According to PBE+D3(BJ), Ga4 Se3 Te1 (space group P3m1, no. 156) (+1% isotropic strain within the (0001) plane) has an E_strained − E_unstrained of 1.480 meV atom⁻¹ and a mean biaxial stress (tension positive) of 0.978 GPa.
At the LDA level, Hf1 Si4 Ti1 W2 (space group Pmm2, no. 25) (+2.4% biaxial strain parallel to (001), zero out-of-plane strain) (remark: doubtful) shows an E_strained − E_unstrained of 23.77 meV atom⁻¹.
At the PET-OMat-S (machine-learned potential) level, Cd1 Pb1 Te2 (space group R-3m, no. 166) (-0.5% isotropic strain within the (0001) plane) shows an E_strained − E_unstrained of 0.307 meV atom⁻¹ and a mean biaxial stress (tension positive) of -0.290 GPa.
According to PBEsol, Sc3InGaN5 (space group I4mm) (-1% uniaxial strain along [001]) has an E_strained − E_unstrained of 1.059 meV atom⁻¹ and a uniaxial stress (tension positive) of -2.855 GPa.
According to SevenNet-0 (machine-learned potential), MgY2Ge2 (space group P4/mbm) (-3% biaxial strain in the (100) plane) has an E_strained − E_unstrained of 12.60 meV atom⁻¹ and a mean biaxial stress (tension positive) of -3.058 GPa.
At the SevenNet-0 (machine-learned potential) level, Nb3 Ru4 Ti1 (space group P4/mmm, no. 123) (-3.6% isotropic strain within the (001) plane) shows an E_strained − E_unstrained of 9.663 meV atom⁻¹ and a mean biaxial stress (tension positive) of -2.364 GPa.
At the r2SCAN+rVV10 level, In3GaSe2S2 (space group P3m1) (-3% biaxial strain in the (0001) plane) shows an E_strained − E_unstrained of 16.73 meV atom⁻¹ and a mean biaxial stress (tension positive) of -3.457 GPa.
According to EAM (force field), hexagonal Mg2Ni (space group P6222) (-1.2% biaxial strain in the (10-10) plane) has an E_strained − E_unstrained of 1.334 meV atom⁻¹ and a mean biaxial stress (tension positive) of -0.949 GPa.
According to PBEsol, Ba4 Bi3 Na1 O1 (space group I4/mcm, no. 140) ([001] axis strained by +3%, remaining dimensions unchanged) has an E_strained − E_unstrained of 4.686 meV atom⁻¹ and a uniaxial stress (tension positive) of 1.463 GPa.
According to PET-OMat-S (machine-learned potential), Al1 Mn1 Ru2 (space group I4/mmm, no. 139) (-2% isotropic strain within the (001) plane) has an E_strained − E_unstrained of 10.60 meV atom⁻¹ and a mean biaxial stress (tension positive) of -6.557 GPa.
According to MACE-MPA-0 (machine-learned potential), Ba1 O2 S1 V1 (space group Pmm2, no. 25) (uniaxially strained by +0.75% along [010]) (remark: doubtful: it relaxed to a cell whose proportions differ from the given one's by over 8%) has an E_strained − E_unstrained of 0.410 meV atom⁻¹ and a uniaxial stress (tension positive) of 0.943 GPa.
According to PBE, Ge3 N8 Si3 (space group Pm, no. 6) (-0.5% isotropic strain within the (001) plane) has an E_strained − E_unstrained of 0.766 meV atom⁻¹ and a mean biaxial stress (tension positive) of -1.979 GPa.
At the PET-OMat-S (machine-learned potential) level, S1 Se1 Zn2 (space group P-4m2, no. 115) (+2.25% isotropic strain within the (001) plane) shows an E_strained − E_unstrained of 5.531 meV atom⁻¹ and a mean biaxial stress (tension positive) of 1.748 GPa.
According to bond-order (force field), As1 Ga1 (+2% biaxial strain parallel to (110), zero out-of-plane strain) has an E_strained − E_unstrained of 9.805 meV atom⁻¹ and a mean biaxial stress (tension positive) of 3.322 GPa.
According to PET-MAD-S 1.6 (machine-learned potential), Cs2AgYCl6 (space group Fm-3m) (+4.5% uniaxial strain along [001]) has an E_strained − E_unstrained of 5.615 meV atom⁻¹ and a uniaxial stress (tension positive) of 1.240 GPa.
According to PET-OMAD-S (machine-learned potential), C2 Hf1 Zr1 (space group R-3m, no. 166) ([1-100], [11-20] shear strain component = +1.12%) has an E_strained − E_unstrained of 0.700 meV atom⁻¹ and a shear stress component of 1.613 GPa.
At the PBEsol level, Ruddlesden-Popper Sr2ZrO4 (space group I4/mmm) (-2.4% uniaxial strain along [001], other dimensions held) shows an E_strained − E_unstrained of 7.231 meV atom⁻¹ and a uniaxial stress (tension positive) of -6.343 GPa.
At the optB86b-vdW level, antiperovskite Ca3SnO (space group Pm-3m, no. 221) (-0.75% isotropic strain within the (001) plane) shows an E_strained − E_unstrained of 1.024 meV atom⁻¹ and a mean biaxial stress (tension positive) of -0.971 GPa.
According to PBE, O3 Pb1 Ti1 (space group Amm2, no. 38) (+0.75% isotropic strain within the (001) plane) has an E_strained − E_unstrained of 1.130 meV atom⁻¹ and a mean biaxial stress (tension positive) of 2.105 GPa.
At the PBE level, Ni2Pt2GeSi3 (space group Pm) (+1.6% uniaxial strain along [010], other dimensions held) shows an E_strained − E_unstrained of 2.311 meV atom⁻¹ and a uniaxial stress (tension positive) of 3.222 GPa.
At the PET-OMat-S (machine-learned potential) level, ZrTi3Re8 (space group P3m1) (+6.75% shear strain between [11-20] and [1-100]) shows an E_strained − E_unstrained of 15.05 meV atom⁻¹ and a shear stress component of 4.420 GPa.
At the PET-OMat-S+D3(BJ) (machine-learned potential) level, Ba2 Nb1 O6 Y1 (space group Fm-3m, no. 225) (uniaxially strained by -0.75% along [111]) shows an E_strained − E_unstrained of 0.458 meV atom⁻¹ and a uniaxial stress (tension positive) of -1.307 GPa.
According to PET-OMat-S (machine-learned potential), Li2FeCuO4 (space group I-4m2) (-1% uniaxial strain along [001]) has an E_strained − E_unstrained of 0.412 meV atom⁻¹ and a uniaxial stress (tension positive) of -1.485 GPa.
According to PBE, Hf1 Se2 (space group P21/c, no. 14) (+2% biaxial strain parallel to (100), zero out-of-plane strain) has an E_strained − E_unstrained of 9.430 meV atom⁻¹ and a mean biaxial stress (tension positive) of 3.074 GPa.